We ran r²SCAN on an O atom (bonded to 2 In, 1 Ga and 1 Zn; 2.73 Å from the defect) at interstitial H (charge -1; as a hydroxyl; nearest metals Zn at 2.1 Å, Ga at 2.4 Å, In at 2.5 Å, Zn at 2.6 Å and Zn at 2.7 Å) in InGaZnO4 with an amorphous structure (remark: such values missed their lab check; a learned potential made the glass; metals trap two of the electrons, and in HSE06 such forms are almost never as stable as charge +1; includes a lasting rearrangement of the glass) and found that its ¹⁷O C_Q is -2.98 MHz and its asymmetry ηQ of the quadrupole coupling tensor is 0.34.